DFT results

With r²SCAN+D4, we obtain for monoclinic Cd2Hg3ZnS6 (space group Cm) a cell volume per atom of 24.4 Å3/atom.
With CAM-B3LYP+SOC, we obtain for trigonal Al2B4As3Sb3 (space group P3m1) a cell volume per atom of 18.8 Å3/atom.
Calculations on orthorhombic PtNiGeSi (space group Pmm2) (at 7.5 GPa) with HSE06 yield a cell volume per atom of 13.2 Å3/atom.
With HSE06, we obtain for monoclinic Au2Pd2In (space group C2/m) a cell volume per atom of 17.0 Å3/atom.